Formula & Space group & Functional & Enthalpy of formation [eV per atom] \\
\hline
MgCoFe$_2$B & P4/mmm, no. 123 & r2SCAN meta-GGA & 0.1 \\